First-principles data

r2SCAN on r2SCAN+rVV10 geometries gives a Cl atom (in AlCl2; bonded to Al) of reacted AlCl3 (split into AlCl2 (on O) and Cl (on Si)) on dehydrated a-SiO2 surface carrying free OH groups (1.4 per nm²) alongside strained, exposed Si atoms (θ = 0.69 nm⁻²) (remark: one small patch, and a learned potential made the glass; the surface is metastable, as it has a lower form; other products may be lower) a ground-state QTAIM charge of Cl of -0.80 e, a Bader atomic charge q(Cl) in the core-hole final state, hole charge counted of 0.03 e and a Bader electrons gained by the adsorbate upon core-hole creation (overestimates the charge transfer) of 0.14.
r2SCAN on r2SCAN+rVV10 geometries gives a Cl atom (bonded to In, and to In of the surface) of intact adsorbed InCl3 on amorphous InGaZnO4 surface with OH at an areal density of 6.9 nm⁻² (θ = 0.86 nm⁻²) (remark: one small patch, and a learned potential made the glass; the surface is metastable, as it has a lower form; partly dissociated, with a bond stretched by over 18%; a bond of the surface opens) a ground-state QTAIM charge of Cl of -0.64 e, a Bader atomic charge q(Cl) in the core-hole final state, hole charge counted of 0.04 e and a Bader electrons gained by the adsorbate upon core-hole creation (overestimates the charge transfer) of 0.25.